{"compound": "Ni1 Ru1 Si2(010)", "space_group": "No. 31", "system": "d_slab = 10.9 Å", "method": "LDA", "remark": "doubtful: it includes the strain energy of another functional's geometry", "specific surface energy [J/m^2]": 3.22}